According to EAM (force field), TaPd in P4/nmm (+2% uniaxial strain along [100]) has a strain energy per atom of 1.200 meV per atom and a uniaxial normal stress (compression negative) of 1.181 GPa.
At the DFT-HSE06 level, HfZr₂CrN₄ in C2, #5 shows an average DOS within approximately ±0.4 eV of the Fermi level of 0.239 states/eV per atom, a spin polarization P close to the Fermi level of -1.07 % and a largest local magnetic moment (spin contribution) of 2.905 μB.
According to CHGNet 0.3.0 (machine-learned potential), hanawaltite (Hg₇O₃Cl₂) (biaxially strained by +1% in the (001) plane) (remark: without LO-TO splitting) has a highest-frequency Γ mode without LO–TO splitting of 435 cm^-1.
At the HSE03 level, CrVO4-type PVO₄ (90° spiral spin structure) shows a net spin moment of 0.00 μB per atom.